Within DFT (r2SCAN), incorporated water (one molecule, as H2O or two hydroxyls) in low-density InGaZnO₄ glass (ρ = 5.53 g·cm⁻³) (at a site beside a void where it rests at charge 0 as two hydroxyls, with O bonded to Zn at 1.96 Å, Zn at 2.00 Å, Zn at 2.02 Å, and O bonded to Zn at 2.00 Å, In at 2.11 Å) (remark: a learned potential made the glass; not checked against measurements, and a related check on crystals missed; one site in one model; includes a lasting rearrangement of the glass) is found to have an energy of two hydroxyls relative to the intact molecule of -1.04 eV. a-Ga₂O₃ + 1 H2O (incorporated molecularly or as 2 OH) (at a site beside a void where it rests at charge 0 as two hydroxyls, with O bonded to Ga at 1.89 Å, Ga at 2.10 Å, and O bonded to Ga at 1.87 Å, Ga at 1.90 Å) was studied in HISS (remark: a learned potential made the glass; not checked against measurements, and a related check on crystals missed; one site in one model; includes a lasting rearrangement of the glass), where its energy of two hydroxyls relative to the intact molecule equals -0.85 eV. a single absorbed water molecule (intact H₂O or 2 OH) in bulk amorphous Ga-Zn oxide, Ga:Zn = 5:1 (at a site beside a void where it rests at charge 0 as a whole molecule, with O bonded to Ga at 2.05 Å) was studied in HISS (remark: a learned potential made the glass; not checked against measurements, and a related check on crystals missed; one site in one model; includes a lasting rearrangement of the glass), where its energy of two hydroxyls relative to the intact molecule equals 0.63 eV.